Calculated properties

With PET-MAD-S 1.6 (machine-learned potential), we obtain for a PtGeSe(100) slab [#29] (film thickness 9.0 Å) a surface energy of 1.0 J/m2. With PET-OMat-S+D3(BJ) (machine-learned potential), we obtain for LaLu3N4 [Pm-3m] a volume of 14 Å³/atom. Calculations on an ordered Hf0.5Zr0.5S2(100) slab [#119] (film thickness 7.6 Å) with SCAN yield an electron affinity of 4.9 eV. Calculations on a NbW2(010) slab [#69] (film thickness 11.4 Å) with PBE yield a density of states within about 0.2 eV of the Fermi level of 0.789 states/eV per atom. Calculations on In on the Sn site (site 2 of 3) in ordered Sn0.75Ge0.25O2 [#3] (1/6 substitution) with PBEsol yield a lattice constant a of 4.632 Å, a lattice constant b of 5.701 Å, a lattice constant c of 5.189 Å, a mean distance from the doped site to its 6 nearest neighbours of 2.132 Å and a change in volume per atom of 1.447 %. With PBEsol, we obtain for Ga on the Si site (next to 4 C) in Si4C3Ge [#6] (1/16 substitution) a substitution energy of -0.5 eV. With rVV10, we obtain for a nanosheet of CrSiTe3 [#148] (layer count 2) a mean distance to the nearest neighbour of 2.558 Å, a height between the outermost atoms of 10.43 Å and a mean spacing of the layers of 6.942 Å. With PBE, we obtain for a neutral Sn interstitial in SnMoS4 [#187] (24 atoms/cell) (remark: doubtful) a net spin moment of the cell of 0.002 μB.